Formula & Space group & Theory & Resistivity times mean free path along worst axis [×10⁻¹⁶ Ω m²] \\
\hline
Sc$_2$ZrZnN & P4/mmm & DFT-r2SCAN & 26.1 \\
Mg2Zn5Ga3 & Ibam & DFT-r2SCAN & 23.6 \\
WPdAu & P4/nmm & DFT-r2SCAN & 25.7 \\
Ca4Ag2In & P63/mmc & DFT-r2SCAN & 25.4 \\